Calculated properties

At the r2SCAN+rVV10 level, Y5Bi3 (Pnma) shows a shear modulus of elasticity of 34.5 GPa, an elastic modulus of 87.4 GPa, a Poisson ratio of 0.27, a theoretical density of 7.60 g/cm³, a bulk modulus under hydrostatic loading of 62.7 GPa and an A^U of 0.07.
According to r2SCAN+rVV10, Li2SrPbSb2 (P-3m1) has an abs(C_Q) for Sr of 1.58 MHz, a maximum strontium nuclear quadrupole resonance (NQR) frequency of 0.263 MHz, a Pb-site V_zz of 1.48 ×10²¹ V/m², a η_Q(Pb) of 0.00, a Sb-site V_zz of 2.18 ×10²¹ V/m² and a η_Q(Sb) of 0.00.
At the r2SCAN+rVV10 level, Ra2HgSb2 (Ibam) shows a calculated smallest direct band-gap energy E_g,dir of 0.48 eV and a calculated band gap with SOC of 0.09 eV.
According to DFT-r2SCAN, Fr2Tl2Pb (C2/c) has a ΔE_f of -0.2 eV per atom.